tetragonal AgSn₃Te₄ (I4/mmm) by r2SCAN+rVV10 -> volume-specific absorption cross-section σ_abs/V of a small sphere in H₂O (400–700 nm) 11 μm²/μm³, volume-specific absorption cross-section σ_abs/V of a small sphere in H₂O (700–1350 nm) 2.9 μm²/μm³
hexagonal Y₂Pd₃Al (P6₃/mmc) by r2SCAN -> free-carrier plasma energy without interband screening 3.66 eV, lowest principal unscreened plasma frequency 2.97 eV, energy of the lowest plasmon mode 6.70 eV, Q_LSP (−ε′/ε″) at 633 nm 0.22, αs (opaque sample) 39 %, fraction of daylight transmitted by a 10-nm-thick film 25 %
tetragonal LuIn₂Sn (P4/mmm) by r2SCAN -> reflectance at 450 nm 71 %, reflectance at 550 nm 71 %, reflectance at 633 nm 70 %, reflectance at 650 nm 70 %
tetragonal SrPr₂Sc₂O₇ (I4/mmm) by r2SCAN -> effective hole mass parallel to the ab plane 2.6 m_0, hole effective mass along c 1.2 m_0